First-principles data

We ran r²SCAN+rVV10 on Ce3Ni3Sb4 (110) [I-43d] and found that its molecular adsorption energy of NH3 with the functional used is -1.18 eV.